Nb₂O₅ glass, reaction Nb-O + HCl → Nb-Cl + H-O of one molecule with one Nb-O bond, pristine network before the molecule arrives, at one representative 1.94 Å bond from the attacked Nb in its NbO7 unit to the leaving O, which bridges 2 Nb at 166° / r²SCAN+rVV10 (remark: a learned potential made the glass) / partial charge of the attacked niobium from Bader analysis 2.83 e / Bader charge on the leaving O atom -1.12 e